Task: estimate the PBEsol result for HfTiN$_{2}$ in P4/mmm, no. 123.
Answer: Debye characteristic temperature from elastic data 648.4 K

Q: What does PBEsol give for MgSnN$_{2}$ in I-42d, no. 122?
A: The Debye characteristic temperature from elastic data is 471.4 K.